RPBE//rev-vdW-DF2 predicts that the reaction CH2C(O)CHC(CH2)O* + O* → CH2C(O)CHC(CH)O* + OH* on Ru(10-11) (remark: not checked against measurements) has a reaction energy (each species adsorbed separately) of 0.94 eV.

ωB97X-D3(BJ) gives gaseous Zr(NH2)⁺ (triplet, cation of: amidozirconium) a zero-point energy of 0.642 eV.

ωB97M-V/C-PCM//B3LYP-D4 gives silicon–oxygen bond rupture by HF together with a second HF in water for the Si(CH3)(OH)2–OSiH3 cluster representing a low-k organosilicate (explicit solvation by 3 extra waters, 1 molar etchant in preassociated form, associative channel, distinct from the lowest channel identified) (remark: this method missed its lab check) a Gibbs energy barrier at 25 °C (largest rise from the reactants or any minimum reached first) of 78.7 kJ/mol.

RPBE predicts that In on Co's site in Co (space group Fm-3m) (remark: this method missed its lab check) has a relaxation volume of 9.4 Å³, a slope of the formation energy with tensile biaxial strain in the (111) plane of -162 meV/% and a slope of the formation energy with tensile strain under uniaxial stress along [100] of -30 meV/%.

LC-ωPBE-D3(BJ)/SMD//B3LYP-D4 with no outer waters predicts that [Pb(H2O)6]^2+ + NH3 <=> [Pb(NH3)(H2O)5]^2+ + H2O (aqueous) (remark: the same calculation in ωB97M-V/SMD missed its lab check; the method's mean absolute error on like measurements is 8.8 log units) has a log10 of the binding constant at 25 °C of 4.3.

r2SCAN with HSE06 band edges predicts that the Bi_{P} defect in Al3GaP4 (space group P-43m, cubic) (alloy with ordered site occupancies, growth conditions best suited to forming the defect, μ_Bi − μ_Bi(elemental) = 0 eV, μ_P − μ_P(elemental) = -1 eV) (remark: an unsure finite-size correction; not checked against measurements) has a formation energy with Fermi level at valence band top (charge +3) of 1.56 eV.

r2SCAN-D4/SMD//B3LYP-D4 with no outer waters gives the aqueous conversion of [NbOCl(OH)4]²⁻ (distorted octahedral, singlet) to [NbO2Cl(OH)2]²⁻ (trigonal bipyramidal, singlet) (water in the balanced reaction taken as liquid) (remark: not checked against measurements) a standard Gibbs energy change at 25 °C of 10.8 kJ/mol.

optB88-vdW//rev-vdW-DF2 gives CH3C(CH2)CH2* → CH3C(CH)CH2* + H* on the N-terminated ε-TaN(10-11) surface (remark: the same calculation in rev-vdW-DF2 missed its lab check) an activation barrier from the adsorbed reactant of 0.83 eV.

HSE06-D3(BJ)//r2SCAN+rVV10 predicts that the reaction [C6H13S]* + MoO2Cl2 → Cl* + [C6H13S]MoO2Cl at a full inhibitor layer of hexanethiol (bound by HexSH + OH* → C6H13S* + H2O; 4.5 per nm²) on non-crystalline Al2O3 with 7.2 surface OH groups per square nanometer (cell footprint 1.11 nm²) (remark: not checked against measurements; one patch of a glass that a learned potential made; the separated products may be too high; the slab has a lower form) has a reaction energy (from the separated reactants to the separated products) of 0.21 eV.

r2SCAN predicts that an O atom (bonded to 2 Ga and 1 Zn; 3.60 Å from the defect) at an O vacancy (charge +2; the missing O was bonded to 2 In and 1 Ga; nearest metals Ga at 2.0 Å, In at 2.0 Å, In at 2.9 Å, In at 3.4 Å and Ga at 3.5 Å) in amorphous In-Ga-Zn oxide (In:Ga:Zn = 1:2:1) (remark: not checked against measurements; a learned potential made the glass; includes a lasting rearrangement of the glass; without the cell's charged background, about 0.2 eV higher per unit of positive charge; with the core hole its sign may differ) has an initial-state O 1s binding-energy shift (relative to its element's mean in the defect-free film) of 0.10 eV and an initial-state O 1s binding-energy shift (relative to the same atom without the defect) of -0.02 eV.

transition-state theory on r2SCAN+rVV10 gives the reaction O-[C3H9Si]* + WF6 → O-WF5* + [C3H9Si]F at a full inhibitor layer of (dimethylamino)trimethylsilane (bound by SiMe3(NMe2) + H* → SiC3H9* + C2H7N; 2.8 per nm²) on amorphous SiO2 with 4.1 OH per nm² (1.45 nm² cell, gas at 10 Pa) (remark: not checked against measurements; one patch of a glass that a learned potential made; the slab has a lower form; with estimated vibrations) a Arrhenius activation energy of the reaction from the adsorbed state (400 °C) of 1.43 eV, a log10 of the prefactor of the reaction from the adsorbed state in s⁻¹ (400 °C) of 10.6, a log10 of the rate constant of the reaction from the adsorbed state in s⁻¹ (400 °C) of -0.1, a log10 of the reverse rate constant in s⁻¹ (400 °C) of 1.3 and a log10 of the reaction probability per collision (400 °C) of -14.1.

optB88-vdW//rev-vdW-DF2 predicts that the reaction Ti(CH3)(NH2)Cl3* + H* → Ti(NH2)Cl3* + CH4* on N/Ti-terminated TiN(100) (remark: the same calculation in rev-vdW-DF2 missed its lab check) has an activation barrier from the separately adsorbed reactants of 1.32 eV.